Calculated properties

| formula | system | theory | remark | energy of mixing from ZrTe2 and ZrSe2 as such sheets [meV/atom] |
|---|---|---|---|---|
| SeTeZr | two-dimensional structure | PW91 | doubtful: it includes the strain energy of another functional's geometry | 8.523 |